V₃Mo₂ (I4/mmm); PBEsol; volume: 14 Å^3/atom
VTe₂ (P6̄m2), +2% equibiaxial strain in (0001); optB88-vdW+U; total magnetic moment per atom: 0.5 Bohr magnetons per atom